Within PBEsol, CoRh (P-6m2) is found to have a computed band gap of 0.0 eV.